Computed values

When the point defect Al_Ti in Mg6TiO8 [Fm-3m] is calculated with r²SCAN with HSE06 band edges (remark: further charges may be stable), the unpaired electron number in the q = 0 state is 1 and the unpaired electron number in the q = -1 state is 0.00.
We ran r²SCAN on a (100)-oriented surface of SrPt2Sb2 [P4/nmm] (SrPt2Sb2 termination above SrPt2Sb2) and found that its outward displacement of the outermost Sr atoms relative to the slab centre is -0.17 Å and its outward displacement of the outermost Sb atoms relative to the slab centre is 0.21 Å.